Simulation summary

crystal  case  functional  remark  Eb (positive if bound) vs. interstitial H 5.8 Å into amorphous InGaZn₄O₇, EF at the valence band maximum of amorphous InGaZn₄O₇ [eV]
complex of a Zn vacancy and added H near the a-HfO₂/a-InGaZn₄O₇ heterointerface  z = 2.2 Å into amorphous InGaZn₄O₇, with z = 0 at interface 1  DFT (r2SCAN)  one site in one model; the defect moves or rebonds away from this site; includes a wider rearrangement of the stack; the passivant doesn't stay bonded at the defect; not checked against measurements  0.90